ScCoBi₇ (P3)
functional: r2SCAN+rVV10
crystal density: 9.35 g/cm^3
E_hull (compound itself excluded from the hull): 83 meV atom⁻¹
cohesive energy Ec: 3.11 eV/atom
N(EF): 0.30 per eV per atom

CuHfVO₅ (P1̄)
functional: r²SCAN
crystal density: 7.00 g/cm^3
E_hull (compound itself excluded from the hull): 72 meV atom⁻¹
cohesive energy Ec: 6.20 eV/atom

LuTiO₃ perovskite
functional: r2SCAN+U
crystal density: 7.97 g/cm^3
E_hull (compound itself excluded from the hull): -10 meV atom⁻¹

La3Hf4N3 (P3)
functional: r²SCAN
crystal density: 9.60 g/cm^3
E_hull (compound itself excluded from the hull): 48 meV atom⁻¹
cohesive energy Ec: 6.30 eV/atom
N(EF): 0.48 per eV per atom

LuCr₂Ga₄ (I4/mmm)
functional: GGA-PBEsol
crystal density: 9.00 g/cm^3
E_hull (compound itself excluded from the hull): 72 meV atom⁻¹
N(EF): 0.59 per eV per atom

TaReC (P4/nmm)
functional: r²SCAN
crystal density: 16.97 g/cm^3
E_hull (compound itself excluded from the hull): 2 meV atom⁻¹
cohesive energy Ec: 8.21 eV/atom
N(EF): 0.32 per eV per atom

Sn₂NbTe₆ (P1̄)
functional: r2SCAN+rVV10
crystal density: 6.53 g/cm^3
E_hull (compound itself excluded from the hull): 33 meV atom⁻¹
cohesive energy Ec: 3.50 eV/atom
N(EF): 0.08 per eV per atom

ilmenite cadmium metastannate (R3̄)
functional: r²SCAN
crystal density: 7.13 g/cm^3
E_hull (compound itself excluded from the hull): 1 meV atom⁻¹
cohesive energy Ec: 4.21 eV/atom
lab value: CdSnO3 (perovskite type, Pnma): density 7.615 g/cm³ (X-ray cell volume)

Sr₂TeO₅ (P2₁/c)
functional: r²SCAN
crystal density: 5.39 g/cm^3
E_hull (compound itself excluded from the hull): 19 meV atom⁻¹
cohesive energy Ec: 4.82 eV/atom

In₂WO₅ (P2₁)
functional: r²SCAN
crystal density: 7.89 g/cm^3
cohesive energy Ec: 5.28 eV/atom

Ba₃NiPd₅ (P3̄m1)
functional: r²SCAN
crystal density: 8.87 g/cm^3
E_hull (compound itself excluded from the hull): 57 meV atom⁻¹
cohesive energy Ec: 3.97 eV/atom
N(EF): 0.16 per eV per atom

AuGaZrO₄ (P1)
functional: r²SCAN
crystal density: 7.74 g/cm^3
E_hull (compound itself excluded from the hull): 95 meV atom⁻¹
cohesive energy Ec: 5.60 eV/atom

ScCoNi₃As₄ (P3m1)
functional: r2SCAN+rVV10
crystal density: 7.15 g/cm^3
cohesive energy Ec: 4.47 eV/atom
N(EF): 0.499 per eV per atom

A7 antimony
functional: r2SCAN+D4
crystal density: 6.56 g/cm^3
E_hull (compound itself excluded from the hull): 3 meV atom⁻¹
N(EF): 0.07 per eV per atom
lab value: density 6.68 g/cm³ (grey, 293 K)

Y₇Mg₂H₁₀ (I4/mmm)
functional: r²SCAN
crystal density: 3.92 g/cm^3
E_hull (compound itself excluded from the hull): 11 meV atom⁻¹
cohesive energy Ec: 3.57 eV/atom
N(EF): 0.38 per eV per atom

Fe₂Al₅Ge₃ (R3̄m)
functional: r²SCAN
crystal density: 4.51 g/cm^3
E_hull (compound itself excluded from the hull): 198 meV atom⁻¹
cohesive energy Ec: 3.86 eV/atom
N(EF): 0.40 per eV per atom

InGaS₃ (Cc)
functional: r²SCAN
crystal density: 3.79 g/cm^3
E_hull (compound itself excluded from the hull): 36 meV atom⁻¹
cohesive energy Ec: 3.58 eV/atom

CoBTe3 (P21)
functional: r2SCAN+rVV10
crystal density: 6.99 g/cm^3
E_hull (compound itself excluded from the hull): 76 meV atom⁻¹
cohesive energy Ec: 3.81 eV/atom
N(EF): 0.35 per eV per atom

Ag₃NiNbO₅ (P2/c)
functional: r2SCAN+U
crystal density: 6.73 g/cm^3
E_hull (compound itself excluded from the hull): 7 meV atom⁻¹

La₃Ru₇ (P6₃/mcm)
functional: r²SCAN
crystal density: 9.40 g/cm^3
E_hull (compound itself excluded from the hull): 285 meV atom⁻¹
cohesive energy Ec: 5.45 eV/atom
N(EF): 1.13 per eV per atom

GeV2S4 (Fd-3m)
functional: r²SCAN
crystal density: 3.88 g/cm^3
E_hull (compound itself excluded from the hull): 54 meV atom⁻¹
cohesive energy Ec: 4.51 eV/atom

FePtInO₅ (Pbam)
functional: r2SCAN+U
crystal density: 8.14 g/cm^3
E_hull (compound itself excluded from the hull): 145 meV atom⁻¹

Sc₄Ti₂O₃N₃ (P3̄m1)
functional: r²SCAN
crystal density: 4.81 g/cm^3
E_hull (compound itself excluded from the hull): 116 meV atom⁻¹
cohesive energy Ec: 6.63 eV/atom
N(EF): 0.38 per eV per atom

Ca₂Gd₂O₅ (Cmcm)
functional: r²SCAN
crystal density: 6.00 g/cm^3
E_hull (compound itself excluded from the hull): 68 meV atom⁻¹
cohesive energy Ec: 6.37 eV/atom